crystal, symmetry, functional, bulk modulus [GPa]
Ca4PdAg, P4/mcc, PBEsol, 36